Calculated properties

1. CaB2Se4 (I4/m): MN15-L theoretical band-gap energy 2.54 eV
2. SrCa2CuSi2O8 (P-3m1): BLYP (remark: doubtful: the run may have ended in a false, metastable or unconverged electronic or spin state) DOS within ~0.4 eV of EF 0.330 states/eV per atom, maximum spin magnetic moment on a single atom 0.000 μ_B
3. ZnCl2, ultrathin sheet: PBEsol CBM depth below vacuum 3.08 eV
4. Cu2GaScO4 (P-3m1): LDA+U electron band mass 0.45 m0
5. Co2Cu5Ni5 (C2/m), (001) in-plane biaxial strain of +0.75%: r2SCAN (remark: doubtful: the average over energy may be far from the value at the Fermi level itself, and can even change the other way) DOS within ~0.4 eV of EF 0.845 states/eV per atom
6. CdHgZn3Se5 (Imm2), (001) in-plane biaxial strain of +3%: PBEsol hole effective mass mh* harmonically averaged over directions 0.124 m0, strain energy 7.539 meV/atom, mean in-plane stress σ∥ (positive = tensile) 1.648 GPa
7. NbCo4Ti5 (P4/mmm): PET-OMat-S (machine-learned potential) E_form -0.31 eV atom⁻¹
8. Sc9Al3O2 (P-3m1), -3.6% uniaxial strain parallel to [11-20]: r2SCAN (remark: doubtful: the average over energy may be far from the value at the Fermi level itself, and can even change the other way) DOS within ~0.4 eV of EF 0.832 states/eV per atom
9. TaRh2Al5 (I4/mmm): PBEsol DOS within ~0.2 eV of EF 0.172 states/eV per atom, Voigt–Reuss–Hill shear modulus 97.16 GPa, VRH Young's modulus 242.4 GPa, elastic stiffness c11 277.4 GPa, elastic stiffness c12 97.78 GPa, elastic stiffness c13 110.5 GPa
10. Nb2V2Cr6CoNi (P2/m): MACE-MPA-0 (machine-learned potential) lowest optical-branch frequency at the BZ center (negative for an imaginary mode) 81.16 1/cm
11. La3Mg4Y (P4/mmm): r2SCAN Voigt–Reuss–Hill shear modulus 21.37 GPa, VRH Young's modulus 53.37 GPa, elastic stiffness c11 46.79 GPa, elastic stiffness c12 31.00 GPa, elastic stiffness c13 28.99 GPa, elastic stiffness c33 47.25 GPa
12. RbCd2Zn2As3 (P-4m2): PET-OMat-S (machine-learned potential) mean atomic volume 26.0 Å³ per atom
13. MoSi2 (P4/mmm): WC E_form -0.13 eV atom⁻¹ [expt.: MoSi2 (phase not stated): formation enthalpy = -31.4 kcal/mol (298 K, listed as formation energy)]
14. Nb2CoAl3 (Cmmm): r2SCAN lattice constant a 3.802 Å, lattice parameter b 12.22 Å, length of lattice vector c 3.960 Å, D_calc 5.878 g/cm3, mean nearest-neighbour distance 2.727 Å
15. alpha-AgGaO2 (R-3m), +2.25% biaxial strain in the (0001) plane, other dimensions held: MVS electron band mass 0.35 m0
16. CoPt7 (I4/mmm), (001) in-plane biaxial strain of +0.8%: PBEsol+DMFT largest paramagnetic-state d-shell local moment at long times 1.790 μ_B, maximum short-time (τ = 0) d-shell moment 1.996 μ_B, ratio of the quasiparticle effective mass to the band mass 2.647
17. Y4HfZr3O14 (R-3m): SevenNet-0+D3(BJ) (machine-learned potential) E_form -3.55 eV atom⁻¹
18. Sc2C (P-3m1): r2SCAN E_form -0.58 eV atom⁻¹
19. Hg4ZnTe5 (R-3m): r2SCAN E_form -0.07 eV atom⁻¹
20. Mg6NiGa2 (P-62m): PBEsol bulk elastic modulus 52 GPa
21. MgNi2O4 (I41/a), spins ferromagnetic: PBEsol DOS within ~0.4 eV of EF 0.372 states/eV per atom, spin polarization near EF 67.74 %, maximum spin magnetic moment on a single atom 0.722 μ_B
22. Ag4AlGaB2S8 (C2): HSE06 theoretical band-gap energy 2.99 eV
23. NiRuAl3 (Cmcm): OFR2 DOS within ~0.4 eV of EF 0.500 states/eV per atom
24. CoCuAl2 (I4/mmm), +1% uniaxial strain parallel to [110]: LAK DOS within ~0.2 eV of EF 0.474 states/eV per atom